Computed values

DFT (r2SCAN) predicts that Ta2MoC2 (tantalum molybdenum carbide) (P6_3/mmc, #194) has a volumetric mass density of 12.99 g/cc, a formation energy with respect to competing phases of 187 meV per atom, an atomisation energy per atom of 7.73 eV atom⁻¹ and a density of states at the Fermi level of 0.32 per eV per atom.
DFT (r2SCAN) predicts that lithium fluoride (LiF) (P6_3/mmc, #194) has a volumetric mass density of 2.70 g/cc, a formation energy with respect to competing phases of 45 meV per atom and an atomisation energy per atom of 4.35 eV atom⁻¹. When LiF (Fm-3m) is measured, the density is 2.6 g/cm³ (single crystal, 293 K) and the cohesive energy is 203.8 kcal/mol.
DFT (r2SCAN) predicts that hexagonal-diamond germanium (P6_3/mmc, #194) has a volumetric mass density of 5.28 g/cc, a formation energy with respect to competing phases of 16 meV per atom and an atomisation energy per atom of 3.86 eV atom⁻¹. In the lab, Ge (Fd-3m) shows a density of 5.4 g/cm³ (single crystal, 298 K) and a cohesive energy of 377 kJ/mol (heat of atomization).
DFT (r2SCAN) predicts that BaZn4O5 (Pmn21) has a volumetric mass density of 6.23 g/cc, a formation energy with respect to competing phases of 36 meV per atom and an atomisation energy per atom of 4.06 eV atom⁻¹.
DFT (r2SCAN) gives VCrB2 (Amm2) a volumetric mass density of 6.03 g/cc, a formation energy with respect to competing phases of 1 meV per atom, an atomisation energy per atom of 5.80 eV atom⁻¹ and a density of states at the Fermi level of 0.55 per eV per atom.
r²SCAN+rVV10 predicts that Ni17Ge4Se4 (P4mm) has a volumetric mass density of 8.37 g/cc, a formation energy with respect to competing phases of 13 meV per atom, an atomisation energy per atom of 4.70 eV atom⁻¹ and a density of states at the Fermi level of 0.42 per eV per atom.
DFT (r2SCAN) gives Lu2ZrO5 (lutetium zirconium oxide) (P2_1/c, #14) a volumetric mass density of 8.35 g/cc, a formation energy with respect to competing phases of 13 meV per atom and an atomisation energy per atom of 7.39 eV atom⁻¹.
DFT-PBEsol gives the Mg-Co-Zn compound Mg6Co5Zn (Imma, #74) a volumetric mass density of 4.66 g/cc, a formation energy with respect to competing phases of 22 meV per atom and a density of states at the Fermi level of 0.92 per eV per atom.
r²SCAN+U predicts that NiAl3O5 (nickel aluminum oxide) (Pmmm, #47) has a volumetric mass density of 3.71 g/cc and a formation energy with respect to competing phases of 240 meV per atom.
r²SCAN+rVV10 gives Ag2GaIO6 (R3, #146) a volumetric mass density of 6.59 g/cc, a formation energy with respect to competing phases of 19 meV per atom and an atomisation energy per atom of 3.55 eV atom⁻¹.
r²SCAN+U predicts that rock-salt CoO (Fm-3m) has a volumetric mass density of 6.43 g/cc and a formation energy with respect to competing phases of -75 meV per atom. Measurements on it find a density of 6.5 g/cm³ (rocksalt).
r²SCAN+U gives K2Mn(CO3)2(O2) (P-1, #2) a volumetric mass density of 2.68 g/cc.
DFT (r2SCAN) predicts that FeRu2P3 (Pnma) has a volumetric mass density of 7.55 g/cc, a formation energy with respect to competing phases of 0 meV per atom, an atomisation energy per atom of 5.14 eV atom⁻¹ and a density of states at the Fermi level of 0.13 per eV per atom.
r²SCAN+rVV10 predicts that Au2SiTe3 (P-1) (no spin) has a volumetric mass density of 8.11 g/cc and an atomisation energy per atom of 3.34 eV atom⁻¹.
r²SCAN+rVV10 predicts that In2GeTe4 (P2_1/m, #11) has a volumetric mass density of 5.91 g/cc, a formation energy with respect to competing phases of 42 meV per atom and an atomisation energy per atom of 3.05 eV atom⁻¹.
r²SCAN+rVV10 gives RuAs4 (ruthenium arsenide) (P2_1/c, #14) (ISPIN = 1) a volumetric mass density of 7.12 g/cc and an atomisation energy per atom of 4.01 eV atom⁻¹.
vdW-DF-cx gives cubic cobalt diselenide a volumetric mass density of 7.51 g/cc, a formation energy with respect to competing phases of 15 meV per atom and a density of states at the Fermi level of 0.84 per eV per atom. In experiments on it, the density is 7.1618 g/cm³ (300 K).
r²SCAN+U gives Na2MnP5O15 (P2_1/m, #11) a volumetric mass density of 2.75 g/cc and a formation energy with respect to competing phases of -5 meV per atom.
DFT (r2SCAN) predicts that Fe6PdCuAl8 (P4/mmm) has a volumetric mass density of 5.74 g/cc, a formation energy with respect to competing phases of 25 meV per atom, an atomisation energy per atom of 4.35 eV atom⁻¹ and a density of states at the Fermi level of 0.26 per eV per atom.
DFT (r2SCAN) predicts that SrAgNbO4 (strontium silver niobium oxide) (Imma, #74) has a volumetric mass density of 5.48 g/cc, a formation energy with respect to competing phases of 39 meV per atom and an atomisation energy per atom of 5.72 eV atom⁻¹.
DFT (r2SCAN) predicts that CuHf2O5 (copper hafnium oxide) (Pnma, #62) has a volumetric mass density of 8.38 g/cc, a formation energy with respect to competing phases of 122 meV per atom and an atomisation energy per atom of 6.77 eV atom⁻¹.
r²SCAN+rVV10 predicts that Ti3CTe (P4/nmm, #129) has a volumetric mass density of 6.15 g/cc, a formation energy with respect to competing phases of 299 meV per atom, an atomisation energy per atom of 5.51 eV atom⁻¹ and a density of states at the Fermi level of 0.63 per eV per atom.
DFT (r2SCAN) predicts that LaYMo2N6 (lanthanum yttrium molybdenum nitride) (C2/c, #15) has a volumetric mass density of 5.49 g/cc, a formation energy with respect to competing phases of -46 meV per atom and an atomisation energy per atom of 5.96 eV atom⁻¹.
DFT (r2SCAN) predicts that the Fe-Co-Al compound FeCoAl2 (P4/mmm, #123) has a volumetric mass density of 5.86 g/cc, an atomisation energy per atom of 4.52 eV atom⁻¹ and a density of states at the Fermi level of 0.263 per eV per atom.
r²SCAN+rVV10 gives AgInO(AsO4) (P2_1/c, #14) a volumetric mass density of 5.29 g/cc, a formation energy with respect to competing phases of 123 meV per atom and an atomisation energy per atom of 4.07 eV atom⁻¹.
r²SCAN+rVV10 gives Y2Cr2S5 (Pbca) a volumetric mass density of 4.11 g/cc.
DFT (r2SCAN) gives ZnTaN2 (zinc tantalum nitride) (Fd-3m, #227) a volumetric mass density of 10.86 g/cc, a formation energy with respect to competing phases of 299 meV per atom, an atomisation energy per atom of 5.35 eV atom⁻¹ and a density of states at the Fermi level of 0.29 per eV per atom.
DFT (r2SCAN) gives W5AuBi (Pm) a volumetric mass density of 16.71 g/cc, a formation energy with respect to competing phases of 57 meV per atom, an atomisation energy per atom of 6.45 eV atom⁻¹ and a density of states at the Fermi level of 0.42 per eV per atom.
DFT (r2SCAN) gives Mn2Ga6P (manganese gallium phosphide) (Pmm2, #25) a volumetric mass density of 6.11 g/cc, a formation energy with respect to competing phases of 100 meV per atom, an atomisation energy per atom of 3.13 eV atom⁻¹ and a density of states at the Fermi level of 0.29 per eV per atom.
DFT (r2SCAN) gives ZnMn2S3 (Cmc21) a volumetric mass density of 3.61 g/cc, a formation energy with respect to competing phases of 12 meV per atom and an atomisation energy per atom of 3.86 eV atom⁻¹.
r²SCAN+rVV10 predicts that Ag4MnO3S (P1, #1) has a volumetric mass density of 7.04 g/cc, a formation energy with respect to competing phases of 69 meV per atom, an atomisation energy per atom of 3.97 eV atom⁻¹ and a density of states at the Fermi level of 0.11 per eV per atom.
r²SCAN+rVV10 gives Be(SCN)2 (C2, #5) a volumetric mass density of 2.02 g/cc and an atomisation energy per atom of 5.06 eV atom⁻¹.